Simulation summary

Compound	Space group	System	Theory	Remark	Result
Si (silicon)	-	S–vacancy pair, charge +1, spin 1/2, about Cs symmetry, nucleus: Si with 4 Si at 2.35 to 2.36 Å, 3.81 Å from the atom with the most spin	r2SCAN on HSE06 geometries	-	net spin on the atom (in its Voronoi cell) 0.037 electrons
amorphous In-Zn mixed oxide with a molar In-to-Zn ratio of 1:5	-	In atom (neighbours O at 2.04, 2.08, 2.12 and 2.13 Å; nearest metal Zn at 3.07 Å; 2.02 Å from the defect) at an O vacancy (charge +1; the missing O was bonded to 3 In; nearest metals In at 2.0 Å, In at 2.0 Å, In at 2.2 Å, Zn at 3.2 Å and Zn at 3.2 Å)	HSE06 on r2SCAN geometries	not checked against measurements; a learned potential made the glass; it may ionize in a larger cell; this method's Ga and In couplings were 30 to 70% too small in two measured radicals; the isotropic part lacks core polarization; this form is never the stable one in HSE06	isotropic ¹¹⁵In hyperfine coupling 208 MHz; principal ¹¹⁵In hyperfine value (smallest in size) 196 MHz; principal ¹¹⁵In hyperfine value (middle in size) 199 MHz; principal ¹¹⁵In hyperfine value (largest in size) 230 MHz
vapor-phase ligand metathesis of InCl3 with Al(CH3)3 giving In(CH3)Cl2 and Al(CH3)2Cl	-	-	collision theory for hard spheres 5 Å across	not checked against measurements; no saddle was found, and the real rate may be far lower	log10 of an upper bound on the rate constant in cm³ molecule⁻¹ s⁻¹ (100 °C, high-pressure limit) -9.5; log10 of an upper bound on the rate constant in cm³ molecule⁻¹ s⁻¹ (200 °C, high-pressure limit) -9.5; log10 of an upper bound on the rate constant in cm³ molecule⁻¹ s⁻¹ (300 °C, high-pressure limit) -9.4; log10 of an upper bound on the rate constant in cm³ molecule⁻¹ s⁻¹ (400 °C, high-pressure limit) -9.4
Y vacancy on Al-terminated D019 Al3Y(10-11)	-	ideal cut, lowest-energy termination	PBEsol + transition-state theory with r2SCAN vibrations	the same calculation in r2SCAN missed its lab check on pure metals' adatoms; its lowest form is Al vacancy plus Al on Y's site; a lower path may exist; may not be converged with the cell's size; this ideal face wouldn't be stable in equilibrium; an unusually large prefactor, for which the harmonic approximation is untested	log10 of the defect's own diffusion coefficient in cm²/s at 300 °C (along [010]) -25.1; log10 of the surface mass-transport diffusivity δD in cm³/s at 100 °C (along [010], stoichiometric crystal) -53.9; log10 of the surface mass-transport diffusivity δD in cm³/s at 300 °C (along [010], stoichiometric crystal) -37.3; log10 of the surface mass-transport diffusivity δD in cm³/s at 400 °C (along [010], stoichiometric crystal) -32.7
amorphous phase of In-Ga-Zn-O with 1:1:2 cation stoichiometry	-	Zn atom (bonded to 4 O; to 5 O without the defect; 2.23 Å from the defect) at interstitial H (charge +1; as a hydroxyl; nearest metals Zn at 2.2 Å, Zn at 2.4 Å, Zn at 2.5 Å, Ga at 2.5 Å and In at 2.7 Å)	r2SCAN	such values missed their lab check; a learned potential made the glass; the sign means little, as η is near 1	quadrupole coupling C_Q of ⁶⁷Zn -23.0 MHz; field-gradient asymmetry η 0.96
bare (110) face of RuAl	-	Cr atom (in C5CrO5; bonded to 5 C and O, and to 2 Al of the surface) of reacted Cr(CO)6 (split into C5CrO5 (on Al and Ru) and CO (on Al and Ru)), coverage 1.00 per nm²	r2SCAN on r2SCAN+rVV10 geometries	other products may be lower	Bader charge of Cr (ground state) 1.04 e; Bader charge of Cr (with the core hole, counting its charge) 0.79 e; adsorbate's gain of Bader electrons with the core hole (which overstates the charge transfer) 0.95
strontium–barium neutral-atom pair in isolation	-	lowest electronic state found, relative to the separate atoms	scalar-relativistic LDA	not checked against measurements	interaction energy (3.75 Å apart) 0.046 eV
BaZn2Si2	I4/mmm, No. 139	r2SCAN structure	PBEsol	-	mean Fermi velocity 8.27 ×10⁵ m/s
gaseous TaOI2⁻	-	triplet, anion of: diiodooxotantalum	ωB97M-V//ωB97X-D3(BJ)	the singlet is spin-contaminated, so the true gap may differ much; a ground state's spin is unsure	electronic energy of the singlet relative to the triplet 0.02 eV
the gas-phase reaction AlMe2(OtBu) → AlMe2(OH) + Me2C=CH2	-	-	ωB97M(2)//PBE0-D3(BJ)	not checked against measurements	activation enthalpy at 298 K (one step) 255.3 kJ/mol
2H-molybdenum diselenide	-	H substitutional on Se, with the pure elements as reservoirs	rev-vdW-DF2 with HSE06 band edges	not checked against measurements	formation energy with Fermi level in mid gap 2.56 eV; most stable charge with Fermi level in mid gap 0.00 e
low-density a-InGaZnO4 model with ρ = 5.24 g·cm⁻³	-	Zn atom (bonded to 5 O at 1.97 to 2.16 Å), defect-free, quenched sample 2	r2SCAN with semicore states	such values missed their lab check; a learned potential made the glass; the sign means little, as η is near 1	quadrupole coupling C_Q of ⁶⁷Zn 19.7 MHz
TMGa precursor adsorbed on a bare (10-10)-oriented GaN substrate	-	coverage 1.01 per nm², reacted: split into GaCH3 (on Ga and N) and 2 × CH3 (on Ga), 2 Ga-C bonds opened	HSE06-D3//r2SCAN+rVV10	not checked against measurements; other products may be lower	reactive adsorption energy from the gas (negative if exothermic) -2.82 eV
iPr-dad adsorbed on Si-terminated CoSi2(111)	-	iPr-dad: 1,4-diisopropyl-1,4-diazabutadiene	detailed balance with unit sticking on rev-vdW-DF2	this method missed its lab check on binding energies	log10 of the desorption rate constant in s⁻¹ (200 °C) -5.6; log10 of the desorption rate constant in s⁻¹ (300 °C) -1.1; log10 of the desorption rate constant in s⁻¹ (400 °C) 2.1
an O vacancy with added F near the interface of amorphous SiO2 on amorphous InGaZnO4 (model 2)	-	0.5 Å into the amorphous SiO2 from interface 2	HSE06	one site in one model	net spin moment (charge state +1) 0.00 μB; length of the F atom's shortest bond, to Si (charge state +1) 1.647 Å; intrinsic atomic orbital (IAO) charge of the F atom (charge state +1) -0.58 e
RuSi thermal ALD (Ru(CO)5/purge/Si3H8/purge) on RuSi(110) (CsCl-type, Ru/Si-terminated)	-	doses: 10 Pa for 2 s then 100 Pa for 10 s, with 5 s purges	a mean-field microkinetic model on r2SCAN+rVV10//rev-vdW-DF2 (worse than guessing on published processes)	this model missed its lab check; growth from the precursor alone may be false; the model has no sink for the precursor's carbon, so any that stays limits growth; unlimited, CVD-like growth from an endless supply of gas, off the film's composition, with solid SiC favoured	net Ru growth per cycle (100 °C) 0.25 atoms/nm²; net Si growth per cycle (100 °C) 0.38 atoms/nm²